When CaF2-type NiSi<sub>2</sub> (at a pressure of 4 GPa) is calculated with PBEsol, the electronic DOS in a window of about ±0.2 eV centered on the Fermi energy is 0.295 states/eV per atom and the average v<sub>F</sub> is 6.422 10⁵ m/s.
When a two-dimensional structure of CrNbSe<sub>4</sub> (+2.4% equibiaxial in-plane strain) is calculated with PBEsol, the electron work function is 5.25 eV.